| crystal | space group | system | functional | remark | result |
|---|---|---|---|---|---|
| SrPdAuSi2 | I-4m2 | +1.2% uniaxial strain along [110] | r²SCAN | - | lowest q = 0 optical phonon frequency ν_opt (minus sign if imaginary) 56.81 1/cm |
| CsNbRb2Se3Te | Cm, No. 8 | under uniaxial strain of +3% in the [010] direction | HISS | - | lowest q = 0 optical phonon frequency ν_opt (minus sign if imaginary) 23.98 1/cm |
| intermetallic TaW2 | Cmcm, No. 63 | at the lattice parameters of TaNb2 | PET-OMAD-S (machine-learned potential) | - | lowest q = 0 optical phonon frequency ν_opt (minus sign if imaginary) 104.4 1/cm |
| sodium lithium telluride NaLiTe | P4/nmm, No. 129 | - | MACE-MPA-0 (machine-learned potential) | - | lowest q = 0 optical phonon frequency ν_opt (minus sign if imaginary) 66.73 1/cm |
| Al3AsP2 | P-4m2, No. 115 | - | GFN1-xTB (tight binding) | - | lowest q = 0 optical phonon frequency ν_opt (minus sign if imaginary) 54.74 1/cm |
| intermetallic Pt3Au6ZnHg2 | Cmm2, No. 35 | - | PET-OMat-S (machine-learned potential) | - | lowest q = 0 optical phonon frequency ν_opt (minus sign if imaginary) 39.80 1/cm |
| intermetallic LuPb | Cmcm, No. 63 | - | HSE | - | lowest q = 0 optical phonon frequency ν_opt (minus sign if imaginary) 28.61 1/cm |
| titanium niobium silicide TiNbSi | I4mm, No. 107 | - | MACE-MPA-0 (machine-learned potential) | - | lowest q = 0 optical phonon frequency ν_opt (minus sign if imaginary) 173.7 1/cm |
| intermetallic Mg3TaIr4 | P4/mmm, No. 123 | - | GGA-PBEsol | - | lowest q = 0 optical phonon frequency ν_opt (minus sign if imaginary) 99.97 1/cm; phonon-induced electrical resistivity parallel to the basal plane at 300 K 5.585 uOhm cm; phonon resistivity ρ_ph parallel to c at T = 300 K 3.327 uOhm cm; electron-phonon coupling parameter 0.113; mean free path of electrons at 300 K 36.93 nm |
| barium lanthanum ruthenium oxide Ba2LaRuO6 | R-3, No. 148 | under uniaxial strain of +1% in the [11-20] direction | GGA-PBEsol | not the ground state | lowest q = 0 optical phonon frequency ν_opt (minus sign if imaginary) 38.94 1/cm |
| Pt2Si | I4/mmm | +2.4% biaxial strain in the (100) plane | HSE12 | - | lowest q = 0 optical phonon frequency ν_opt (minus sign if imaginary) 127.0 1/cm |
| gallium aluminum nitride GaAl3N4 | R3m, No. 160 | under 4 GPa | GGA-PBEsol | - | lowest q = 0 optical phonon frequency ν_opt (minus sign if imaginary) 124.0 1/cm; directionally averaged lattice thermal conductivity κ_L at 300 K 136.8 W m-1 K-1; phonon thermal conductivity κ_ph in the plane normal to c at 300 K 172.8 W m-1 K-1; average lattice thermal conductivity of the isotopically pure crystal at 300 K 143.1 W m-1 K-1 |